Simulation summary

## W(110) [Im-3m]/K2O(110) [Fm-3m], fit 2
r2SCAN+rVV10 with HSE06 band edges results
remark: this method failed a lab check: a barrier's change between two metals on one substrate
n-SBH: 0.0564 eV
p-SBH: 3.16 eV

## Cmcm LaRh(010) on Cmcm YGe3(010)
r2SCAN+rVV10 results
interfacial work of separation: 2.53 J/m²
smallest cross-interface atomic separation: 2.47 Å
work function of LaRh minus that of YGe3: -2.17 eV

## ScAs(100) [Fm-3m] on top of Zr2Ni(101) [I4/mcm], fit 3
r2SCAN+rVV10 results
interfacial work of separation: 2.07 J/m²
smallest cross-interface atomic separation: 2.36 Å
work function of ScAs minus that of Zr2Ni: 0.707 eV

## Ni3Ge(100) [Pm-3m] on top of K2SnCl6(100) [Fm-3m], fit 2
r2SCAN+rVV10 results
remark: this method failed a lab check: work of separation
interfacial work of separation: 0.606 J/m²